DFT results

## reaction Si2Cl6* → 2 SiCl3* on Si-terminated CoSi2(111) precovered with 3.4 acac per nm², 1.49 nm² cell, acac: acetylacetonate
rev-vdW-DF2 results
remark: the layer has a lower arrangement that the search missed; counts from the reactant's rearranged layer; the top may be too high, as its layer is in a higher form than the reactant's; the barrier may be too low, as DFT didn't follow the whole path
length of the breaking Si-Si bond at the TS: 4.19 Å
absolute value of the transition-state imaginary frequency, frozen slab: 30 cm-1
net adsorbate charge at the transition state from Bader analysis: -1.23 e
ZPE correction to E_a,fwd: -0.09 eV